DFT results

Q: What does r²SCAN give for Mn3Fe2Co3 (Pmm2) (remark: doubtful)?
A: The theoretical Eg is 0.00 eV.

Task: estimate the PBEsol result for LaAg₃O₄ (Pm-3n, No. 223).
Answer: cell volume per atom 14.0 Å³ per atom

Task: estimate the PBEsol result for FeAsO₄ (C2, No. 5) (lattice fixed to that of FePO₄).
Answer: average nearest-neighbor distance ⟨dNN⟩ 1.733 Å and avg. NN distance at the As site (4 neighbors) 1.709 Å

Task: estimate the PBEsol result for ErZrBi (P4/nmm, No. 129).
Answer: cell volume per atom 26.4 Å³ per atom

Task: estimate the r2SCAN+D3(BJ) result for C₆H₅IN₂ (P-1, No. 2).
Answer: cell volume per atom 13.2 Å³ per atom

Task: estimate the WC result for Ni2SSe (Cmmm).
Answer: D(E) averaged from about 0.4 eV below to about 0.4 eV above EF 0.748 states/eV per atom and ΔE relative to the P-4m2 configuration 44.02 meV per atom

Task: estimate the PET-MAD-S 1.6 (machine-learned potential) result for NaHg₂GaS₄ (I-42m, No. 121) (lattice fixed to that of AgHg₂GaS₄).
Answer: elastic tensor component C44 19.85 GPa and Hill-averaged Poisson ratio 0.407

Task: estimate the PET-OMAD-S+D3(BJ) (machine-learned potential) result for Mg₂LaZnSb₃ (P6₃/mmc, No. 194).
Answer: cell volume per atom 28.1 Å³ per atom